DFT results

According to DFT-r2SCAN, yttrium disilicide [P6/mmm] (under +1.12% shear between [1-100] and [11-20]) (remark: doubtful: the k-mesh, or the interpolation on it, may be too coarse) has a strain energy of -0.324 meV per atom and a shearing stress (τ) of -0.414 GPa.
At the DFT-HSE06 level, BeCdO2 [I-42d] shows a calculated Eg (direct) of 3.033 eV, a G_Hill of 63.35 GPa, a VRH Young's modulus of 167.0 GPa, an elastic modulus C11 of 260.0 GPa, an elastic modulus C12 of 124.6 GPa and an elastic modulus C13 of 131.4 GPa.
At the DFT-r2SCAN level, NbRuIrCu [Pmmm] (-1.2% equibiaxial strain in (001)) shows a lattice parameter a of 3.574 Å, a cell length b of 3.875 Å, a lattice parameter c of 4.056 Å, a density of 13.29 g/cc, an avg. NN distance rNN of 2.636 Å and a minimum first-shell coordination distance d_min of Nb of 2.636 Å.
At the DFT-PBEsol level, TaCo3 [I4/mmm] shows an E_form of -0.22 eV/atom.
At the DFT-HSE06 level, Li2CdSiS2Se2 [Fmm2] shows a strong-absorption edge at α = 10 × 10⁴ cm⁻¹ of 4.100 eV, a 589 nm reflectivity of 15.39 %, an index of refraction n for 589 nm light of 2.291, an absorption index k at 589 nm of 0.000, an index of refraction n for 193 nm light of 2.381 and an absorption index k at 193 nm of 1.321.
At the rVV10 level, C22H18O2 [P-1] (under 0.5 GPa) shows a d_max from C to its first coordination shell of 1.521 Å and a (V − V0)/V0 of -3.570 %.
At the DFT-r2SCAN level, La2W2C3 [C2/m] shows an atomic volume of 17.5 Å^3/atom.
At the mTASK level, In4Cd3 [R-3m] shows a density of electronic states g(E) within roughly 0.2 eV on either side of the Fermi level of 0.382 states/eV per atom.
According to HISS, CrAl [Fd-3m] (+3% biaxial strain in the (110) plane, other dimensions held) has a net magnetic moment μ of 0.00 μ_B/atom.
At the DFT-PBEsol level, CsScH2P2O8 [P2_1/c] (remark: without LO-TO splitting) shows a highest-frequency Γ mode without LO–TO splitting of 3356 1/cm.
At the DFT-HSE06 level, Ag2SiSe3 [Cc] (keeping the Ag2SiS3 lattice) shows a calculated Eg (direct) of 2.259 eV.
At the PET-OMat-S (machine-learned potential) level, KAgCl3 [R-3c] (initial structure: R3c) shows an E_form of -1.21 eV/atom.
At the BEEF-vdW level, Ti2CrIr2NiIn2 [P-4m2] shows a net magnetic moment μ of 0.15 μ_B/atom.
At the DFT-PBEsol level, Ta2Cu2C [R-3m] shows an E_form of -0.16 eV/atom.
At the DFT (LDA) level, VRuCoAg [Pmmm] shows a net magnetic moment μ of 0.20 μ_B/atom.
According to DFT-PBEsol, LaYScAlO6 [R3] has an average electron effective mass of 1.56 mₑ.